DFT results

- GaIn2N3 [P3m1, no. 156]: PBEsol a-axis length 3.417 Å, c 16.74 Å